First-principles data

GGA-PBEsol predicts that the band of the skeletal bend at CH bonded to two C and Ir (mixed with the skeletal bend at Ir bonded to four C and two O; the higher in wavenumber of 2 such; one mode per cell) at the reacting site after the step O-H* + Ir(EtCp)(cod) → O-Ir(cod)* + EtCpH (cod = 1,5-cyclooctadiene) on alpha-cristobalite SiO2 (101) surface carrying 4.9 × 10¹⁴ single silanols/cm² (cell covering 1.6 square nanometres) (remark: not checked against measurements; another conformer than in r2SCAN+rVV10; the product may have lower forms) has an infrared intensity (per cell, field normal to the surface) of 9.7 km/mol.